Calculated properties

When a Ga atom (bonded to 4 O; 2.83 Å from the defect) at interstitial H (charge -1; as H on metal; nearest metals Zn at 1.8 Å, In at 2.0 Å, Ga at 2.8 Å, Ga at 3.1 Å and In at 3.2 Å) in amorphous form of InGaZnO4 is calculated with HSE06 on r²SCAN geometries (remark: such values missed their lab check; a learned potential made the glass; usually not the lowest form at this charge; the sign means little, as η is near 1), the NQCC C_Q for Ga-71 is -14.6 MHz.
When a Ga atom (bonded to 4 O; 1.83 Å from the defect) at an O vacancy (charge +2; the missing O was bonded to 1 In and 2 Ga; nearest metals Ga at 1.7 Å, Ga at 1.8 Å, In at 2.1 Å, Ga at 3.0 Å and Ga at 3.2 Å) in a-InGaO (In:Ga = 1:1) is calculated with r2SCAN (remark: such values missed their lab check; a learned potential made the glass; the sign means little, as η is near 1), the NQCC C_Q for Ga-71 is -12.5 MHz and the electric-field-gradient (EFG) asymmetry η is 0.95.
When a Ga atom (bonded to 4 O at 1.84 to 1.91 Å) in amorphous mixed oxide of indium, gallium and zinc in the atomic proportions 2:1:1 (melt-quench model no. 4, without defects) is calculated with HSE06 on r²SCAN geometries (remark: such values missed their lab check; a learned potential made the glass), the NQCC C_Q for Ga-71 is 12.6 MHz.
We ran r²SCAN with semicore states on a Ga atom (bonded to 5 O at 1.86 to 2.02 Å) in amorphous form of Ga2O3 (melt-quench model no. 1, without defects) (remark: such values missed their lab check; a learned potential made the glass) and found that its NQCC C_Q for Ga-71 is -9.8 MHz.
When a Ga atom (bonded to 4 O at 1.82 to 1.91 Å) in amorphous mixed oxide of indium, gallium and zinc in the atomic proportions 1:3:2 (melt-quench model no. 3, without defects) is calculated with HSE06 on r²SCAN geometries (remark: such values missed their lab check; a learned potential made the glass; the sign means little, as η is near 1), the NQCC C_Q for Ga-71 is 19.9 MHz.
We ran r2SCAN on a Ga atom (bonded to 4 O at 1.82 to 1.88 Å) in amorphous mixed oxide of indium, gallium and zinc in the atomic proportions 1:4:1 (melt-quench model no. 2, without defects) (remark: such values missed their lab check; a learned potential made the glass) and found that its NQCC C_Q for Ga-71 is 14.4 MHz and its electric-field-gradient (EFG) asymmetry η is 0.33.
We ran LAK on r²SCAN geometries on a Ga atom (with a share of the trapped electrons; neighbours O at 1.85, 1.89 and 1.90 Å; nearest metal In at 2.50 Å; 2.46 Å from the defect) at interstitial H (charge -1; as a hydroxyl; nearest metals Ga at 2.5 Å, Ga at 2.5 Å, In at 2.5 Å, In at 2.6 Å and In at 2.7 Å) in a-InGaO (In:Ga = 3:1) (remark: such values missed their lab check; a learned potential made the glass; metals trap two of the electrons, and in HSE06 such forms are almost never as stable as charge +1) and found that its NQCC C_Q for Ga-71 is -20.7 MHz and its electric-field-gradient (EFG) asymmetry η is 0.78.
When a Ga atom (bonded to 5 O; 2.22 Å from the defect) at an O vacancy (charge +2; the missing O was bonded to 2 In and 2 Ga; nearest metals Ga at 2.2 Å, In at 2.3 Å, In at 2.5 Å, Ga at 2.8 Å and Zn at 3.3 Å) in amorphous mixed oxide of indium, gallium and zinc in the atomic proportions 4:1:1 is calculated with HSE06 on r²SCAN geometries (remark: such values missed their lab check; a learned potential made the glass; includes a lasting rearrangement of the glass), the NQCC C_Q for Ga-71 is 20.4 MHz.
When a Ga atom (bonded to 4 O; 2.73 Å from the defect) at interstitial H (charge +1; as a hydroxyl; nearest metals In at 2.6 Å, Ga at 2.6 Å, In at 2.7 Å, Ga at 2.7 Å and Ga at 3.0 Å) in amorphous In-Ga-Zn oxide (In:Ga:Zn = 2:2:1) is calculated with LAK on r²SCAN geometries (remark: such values missed their lab check; a learned potential made the glass), the NQCC C_Q for Ga-71 is -12.6 MHz.